First-principles data

Fe_2 cluster on Ru(0001) with a 1/4 ML (2×2) O overlayer in hcp hollow sites, most stable isomer identified, with any surface reaction by r2SCAN+rVV10 (remark: this method missed its lab check; it reacts with the surface, and a lower structure may well be missing; the slab's magnetism may be an artefact) => binding energy per atom against isolated adatoms (positive if bound) 0.75 eV, energy per atom relative to the bulk metal 0.44 eV, binding energy per atom against free atoms (positive if bound) 4.44 eV